DFT results

compound; space group; system; observed; method; remark; result
Ta2Mo2CN3; Pmm2; -; -; PBEsol+DMFT; -; "largest lasting moment of a d shell in the paramagnet 0.070 μB; largest instantaneous moment of a d shell 1.685 μB; mass enhancement of the quasiparticles 1.077"
Na₂SnSTe₂; #156; -; -; HSE06; -; formation energy -0.6 eV per atom
NbSn₂PtSe₈; #10; in the unit cell of NbSn₂PtS₈; -; HSE06+D3(BJ); -; calculated band gap 0.0 eV
CdAl3N; Pm-3m; on the lattice of CdSc3N; -; HISS; -; calculated band gap 0.0 eV
AlB2-type TaB₂; -; -; -; r2SCAN+rVV10; -; density of states within about 0.4 eV of the Fermi level 0.319 states/eV per atom
Zn₃Al; #221; -; -; HSE06; -; volume 16 Å³ per atom
BiSO₃F; #11; -; -; r2SCAN; -; volume 17 Å³ per atom
Mg₂RuGa₃; #166; under biaxial strain of -3% in the (0001) plane; -; SevenNet-l3i5 (machine-learned potential); without LO-TO splitting; highest zone-center phonon frequency 317 cm⁻¹
WRuIrCu; #47; -; -; HSE06; -; "density of states within about 0.2 eV of the Fermi level 0.295 states/eV per atom; mean Fermi velocity 4.914 10⁵ m/s; shear modulus (Hill average) 118.0 GPa; Young's modulus (Hill average) 313.4 GPa; Poisson's ratio (Hill average) 0.328; longitudinal speed of sound in a polycrystal 5.309 km/s"
YLuV₂Se₈; #82; -; -; PBEsol; -; lowest optical phonon at the zone centre (negative if imaginary) 28.05 cm⁻¹
B₄N₂PAs; #156; -; -; r2SCAN; -; calculated band gap 0.0 eV
CsSnFBr2; P21/m; at 6 GPa; -; BEEF-vdW; -; calculated band gap 2.9 eV
KTlCu₄Nb₂S₈; #6; under biaxial strain of +2% in the (100) plane; -; r2SCAN; -; "mean electronic relative permittivity 5.435; long-wavelength refractive index (mean over directions) 2.331"
4H-SiC; -; -3.6% biaxial strain in (0001), no Poisson relaxation; unstrained SiC (4H, P63mc): band gap 3.3 eV; PBEsol+D3(BJ); -; calculated band gap 1.8 eV
Ba₂GeI₆; #166; -; -; rVV10; -; formation energy -1.6 eV per atom
Pt₅Au; #123; under biaxial strain of -1.2% in the (001) plane; -; BEEF-vdW; -; volume 16 Å³ per atom